Simulation summary

A (20-1) slab of Mo2As3 (molybdenum arsenide) (C2/m) (terminated by As over Mo and Mo) was studied in r2SCAN meta-GGA, where its vacuum work function equals 3.92 eV. Within r2SCAN meta-GGA, the (112) surface of ZrCuGeP (P4/nmm) (ending in P over Zr2Cu2Ge2) is found to have a vacuum work function of 4.43 eV. Within r2SCAN meta-GGA, a (10-10) slab of YMgAg intermetallic (P-62m) (terminated by Mg over YMgAg) is found to have a vacuum work function of 3.46 eV. A (111) slab of HoCu4Ag intermetallic (F-43m) (terminated by 3 Cu over Ho) was studied in r2SCAN meta-GGA, where its vacuum work function equals 4.70 eV.